{"formula": "Ca1 Ge2 N4 Zn1", "sg": "I4̄", "xc": "r2SCAN meta-GGA", "cell volume per atom [Å3/atom]": 12.4}
{"formula": "TiTa2Sn", "sg": "P4/mmm", "xc": "r2SCAN meta-GGA", "imaginary part of the interband dielectric function at 3 eV": 19, "imaginary part of the interband dielectric function at 5 eV": 9.6}